Computed values

DFT (r2SCAN) gives the (100) surface of orthorhombic NiPS (Pca2_1, #29) (10.9 Å film) a work function of 5.24 eV.